Compound & Symmetry & Theory & Result & observed \\
\hline
TiVC2 & R-3m & DFT-LDA & density 5.63 g/cm³; energy above competing phases 16 meV/atom; states at Fermi level 0.37 per eV per atom & - \\
Co2O(PO4) & I4_1/amd & r2SCAN meta-GGA & density 4.43 g/cm³; energy above competing phases 27 meV/atom; cohesive energy 5.13 eV/atom; states at Fermi level 0.15 per eV per atom & - \\
ZrIn15As16 & I-42m & r2SCAN+rVV10 & density 5.53 g/cm³; energy above competing phases 70 meV/atom; cohesive energy 3.31 eV/atom; states at Fermi level 0.10 per eV per atom & - \\
Zr2Co2In & P4/mbm & r2SCAN meta-GGA & density 7.92 g/cm³; states at Fermi level 0.73 per eV per atom & - \\
hexagonal perovskite Ba5Nb4O15 & - & r2SCAN meta-GGA & density 6.24 g/cm³; energy above competing phases -42 meV/atom; cohesive energy 6.48 eV/atom & - \\
K2SnO2 & P-1 & r2SCAN+rVV10 & density 3.59 g/cm³; energy above competing phases -7 meV/atom; cohesive energy 3.78 eV/atom & - \\
NiSc24Se24S23 & P1 & r2SCAN meta-GGA & density 4.04 g/cm³; energy above competing phases 119 meV/atom; cohesive energy 4.85 eV/atom & - \\
CaLu2S4 & Pnma & r2SCAN meta-GGA & density 5.42 g/cm³; energy above competing phases -12 meV/atom; cohesive energy 5.58 eV/atom & density = 5.43 g/cm³ (Yb3S4 type, X-ray density, X-ray diffraction) \\
FeGe2 & I4/mcm & revTPSS & density 8.11 g/cm³; states at Fermi level 0.26 per eV per atom & density = 7.7 g/cm³ (tetragonal) \\
Zr2Se3S3 & Pm & optB86b-vdW & density 4.70 g/cm³; energy above competing phases 54 meV/atom & - \\
NbS2 & P-6m2 & rev-vdW-DF2 & density 4.55 g/cm³; energy above competing phases 6 meV/atom; states at Fermi level 0.94 per eV per atom & NbS2 (phase not stated): density = 4.4 g/cm³ \\
Sc3O & P6322 & r2SCAN meta-GGA & density 3.53 g/cm³; energy above competing phases 33 meV/atom; cohesive energy 5.31 eV/atom; states at Fermi level 0.91 per eV per atom & - \\
MgIn14SnO24 & P-1 & r2SCAN meta-GGA & density 6.85 g/cm³; energy above competing phases 10 meV/atom; cohesive energy 4.55 eV/atom & - \\
SrAgSn3 & I4mm & r2SCAN+rVV10 & density 6.63 g/cm³; energy above competing phases 30 meV/atom; cohesive energy 3.46 eV/atom; states at Fermi level 0.26 per eV per atom & - \\
Mg2Zn11 & Pm-3 & r2SCAN meta-GGA & density 6.46 g/cm³; energy above competing phases -7 meV/atom; cohesive energy 1.59 eV/atom; states at Fermi level 0.20 per eV per atom & - \\
SrYNi & Cmcm & r2SCAN meta-GGA & density 4.27 g/cm³; energy above competing phases 85 meV/atom; cohesive energy 3.69 eV/atom; states at Fermi level 0.90 per eV per atom & - \\
YAg16In15Se16S16 & C2 & HSEsol & density 5.39 g/cm³; energy above competing phases 21 meV/atom & - \\
Pd7Au & Fm-3m & r2SCAN meta-GGA & density 12.79 g/cm³; energy above competing phases 5 meV/atom; cohesive energy 4.04 eV/atom; states at Fermi level 1.23 per eV per atom & - \\
SOF2 & P2_1/c & r2SCAN+rVV10 & density 2.40 g/cm³; energy above competing phases -36 meV/atom; cohesive energy 3.58 eV/atom & - \\
K2MgMoO2(PO4)2 & P1 & r2SCAN meta-GGA & density 3.09 g/cm³; energy above competing phases -7 meV/atom; cohesive energy 5.28 eV/atom & - \\
In3AsO7 & Cmcm & r2SCAN+rVV10 & density 7.12 g/cm³; energy above competing phases 17 meV/atom; cohesive energy 4.55 eV/atom & - \\
Y4TeS3 & P6_3/mmc & r2SCAN meta-GGA & density 5.23 g/cm³; energy above competing phases 9 meV/atom; cohesive energy 5.55 eV/atom; states at Fermi level 0.33 per eV per atom & - \\
Cu16Cd8Sn7SiTe32 & I-42m & r2SCAN+rVV10 & density 6.03 g/cm³; energy above competing phases 14 meV/atom; cohesive energy 3.12 eV/atom & - \\
BiAsTe3 & P2_1/m & r2SCAN+rVV10 & density 6.74 g/cm³; energy above competing phases 58 meV/atom; cohesive energy 2.70 eV/atom & - \\
Cu3MnTe4 & P-43m & r2SCAN meta-GGA & density 6.31 g/cm³; energy above competing phases 26 meV/atom; cohesive energy 3.19 eV/atom; states at Fermi level 0.52 per eV per atom & - \\
Ba8Sr8Ca7ZnMo8O48 & F-43m & r2SCAN meta-GGA & density 5.37 g/cm³; energy above competing phases 38 meV/atom; cohesive energy 5.70 eV/atom & - \\
AgMg2InTe4 & I-42m & r2SCAN+rVV10 & density 4.86 g/cm³; energy above competing phases 9 meV/atom; cohesive energy 3.10 eV/atom & - \\
Pt8In & I4/mmm & r2SCAN meta-GGA & density 19.73 g/cm³; energy above competing phases 0 meV/atom; cohesive energy 5.51 eV/atom; states at Fermi level 1.05 per eV per atom & - \\
NaInS2 & I-42d & r2SCAN meta-GGA & density 3.16 g/cm³; energy above competing phases 38 meV/atom; cohesive energy 3.41 eV/atom & - \\
Li2AuSn & F-43m & r2SCAN meta-GGA & density 8.05 g/cm³; energy above competing phases -56 meV/atom; cohesive energy 3.01 eV/atom; states at Fermi level 0.24 per eV per atom & - \\
Cd2P3Cl & C2/c & r2SCAN+rVV10 & density 4.41 g/cm³; energy above competing phases -9 meV/atom; cohesive energy 2.93 eV/atom & - \\
InGe2Sb & I-42d & DFT (PBEsol) & density 5.49 g/cm³; energy above competing phases 153 meV/atom; states at Fermi level 0.05 per eV per atom & - \\